Simulation summary

La4IrGa12 (Im-3m, No. 229) | DFT (r2SCAN) | plasma frequency 3.51 eV | r.m.s. Fermi speed 5.58 ×10⁵ m/s | figure of merit ρ0λ 24.0 ×10⁻¹⁶ Ω m²
Sr2AuAs (Amm2, No. 38) | r2SCAN+rVV10 | mean atomic volume 28 Å^3/atom
SrRhGa2 (Pnma) | DFT (r2SCAN) | formation energy -0.6 eV per atom
Y2AsSe (P4/mmm) | DFT (r2SCAN) | L* (CIELAB colour) 52 | CIELAB a* -3 | b* coordinate in CIELAB colour space -9 | CIELAB chroma C* 10